DFT results

SCAN run on Ca2Hf2SnCl5 (space group Immm) (remark: doubtful: it includes the strain energy of another functional's geometry) finished: ΔEf = -1.53 eV/atom
DFT-PBEsol run on HgCd3Se4 (space group P3m1, no. 156) finished: ΔEf = -0.47 eV/atom
MACE-MPA-0 (machine-learned potential) run on Nb3CS2 (space group P-3m1, no. 164) finished: ΔEf = -0.67 eV/atom
PET-MAD-S 1.6 (machine-learned potential) run on NiAs-type MoN (space group P63/mmc) finished: ΔEf = -0.51 eV/atom; vs experimental value: MoN (phase not stated): formation enthalpy = -70 kJ/mol
rev-vdW-DF2 run on Sn6SSe5 (space group Amm2) finished: ΔEf = -0.49 eV/atom
DFT-PBE run on Al2Ga4Cr6Y (space group Immm, no. 71) finished: ΔEf = -0.11 eV/atom
DFT-PBE run on Ga8Zr (space group I4/mmm, no. 139) finished: ΔEf = -0.08 eV/atom
PET-OMat-S (machine-learned potential) run on NiPdCo2Ge4 (space group Pm, no. 6) finished: ΔEf = -0.29 eV/atom